Calculated properties

ωB97M-V//ωB97X-D3(BJ) gives the gas-phase dissociation TeO2F⁻ → TeOF + O⁻ (remark: not checked against measurements) a dissociation energy at 0 K of 5.31 eV.

ωB97M-V//ωB97X-D3(BJ) predicts that the gas-phase dissociation SnMe2(CF3)⁺ → SnMe(CF3)⁺ + CH3 (remark: not checked against measurements) has a dissociation energy at 0 K of 3.03 eV.

ωB97M-V//ωB97X-D3(BJ) gives the gas-phase dissociation InCl(OtBu)⁻ → In(OtBu) + Cl⁻ (remark: not checked against measurements) a dissociation energy at 0 K of 1.47 eV.

ωB97M-V//ωB97X-D3(BJ) gives the gas-phase dissociation InH2(NEtMe)⁻ → InH2⁻ + NEtMe (remark: not checked against measurements) a dissociation energy at 0 K of 1.75 eV.

ωB97M-V//ωB97X-D3(BJ) gives the reaction InBr$_{2}$⁺(g) → InBr(g) + Br⁺(g) (remark: not checked against measurements) a dissociation energy at 0 K of 5.30 eV.

ωB97M-V//ωB97X-D3(BJ) predicts that YFCl$_{2}$⁻(g) → YFCl⁻(g) + Cl(g) (remark: not checked against measurements) has a dissociation energy at 0 K of 5.25 eV.

ωB97M-V//ωB97X-D3(BJ) gives the gas-phase dissociation Hacac⁺ → CH3C(O)CHC(CH2)OH + H⁺ (parent molecule: acetylacetone (enol)) (remark: not checked against measurements) a dissociation energy at 0 K of 8.67 eV.

ωB97M-V//ωB97X-D3(BJ) predicts that the gas-phase dissociation SnH3(SiMe3)⁻ → SnH2(SiMe3) + H⁻ (remark: not checked against measurements; the ion is at best metastable) has a dissociation energy at 0 K of 1.92 eV.

ωB97M-V//ωB97X-D3(BJ) gives the gas-phase dissociation Co(MeCp)(CO)⁻ → Co(MeCp)⁻ + CO (remark: not checked against measurements; spin-contaminated) a dissociation energy at 0 K of 1.97 eV.

ωB97M-V//ωB97X-D3(BJ) gives the gas-phase dissociation SeMe2⁺ → SeMe⁺ + CH3 (remark: not checked against measurements) a dissociation energy at 0 K of 3.22 eV.

ωB97M-V//ωB97X-D3(BJ) gives the gas-phase dissociation Ta(SiCl3)Cl4⁻ (rearranged) → Ta(SiCl3)Cl3 + Cl⁻ (remark: not checked against measurements) a dissociation energy at 0 K of 3.17 eV.

ωB97M-V//ωB97X-D3(BJ) gives the gas-phase dissociation ZrCl4(NHMe2)⁻ → ZrCl4⁻ + HNMe2 (remark: not checked against measurements) a dissociation energy at 0 K of 0.77 eV.

ωB97M-V//ωB97X-D3(BJ) gives the gas-phase dissociation Ru(NMe2)3⁺ → Ru(NMe2)2⁺ + NMe2 (remark: not checked against measurements) a dissociation energy at 0 K of 2.90 eV.

ωB97M-V//ωB97X-D3(BJ) predicts that the reaction Si(GeH$_{3}$)F$_{3}$⁺(g) → SiF$_{3}$(g) + GeH$_{3}$⁺(g) (remark: not checked against measurements) has a dissociation energy at 0 K of 0.89 eV.

ωB97M-V//ωB97X-D3(BJ) predicts that the loss of neutral OH from gas-phase Te(OH)⁻ to give Te⁻ (remark: not checked against measurements) has a dissociation energy at 0 K of 2.48 eV.

ωB97M-V//ωB97X-D3(BJ) predicts that the gas-phase dissociation MoCl(OMe)⁻ → Mo(OMe) + Cl⁻ (remark: not checked against measurements) has a dissociation energy at 0 K of 2.17 eV.